Task: estimate the r²SCAN result for Ru4Al3B2 (P4/mmm).
Answer: Ru 4d electron count per atom (filled states) 7.4, Ru 4d-band center vs. EF (occupied states) -3.01 eV, Al 3p electron count per atom (filled states) 1.9, Al 3p-band center vs. EF (occupied states) -4.54 eV, B 2p electron count per atom (filled states) 2.4 and B 2p-band center vs. EF (occupied states) -4.80 eV

Q: What does r²SCAN+rVV10 give for Fr2GeSe4 (C2/m)?
A: The Ge 4s electron count per atom (filled states) is 1.3, the barycentre of the filled part of the Ge 4s band referenced to the valence band edge Ev is -9.35 eV, the Ge 4p electron count per atom (filled states) is 2.3, the Se 4p electron count per atom (filled states) is 4.6 and the barycentre of the filled part of the Se 4p band referenced to the valence band edge Ev is -1.89 eV.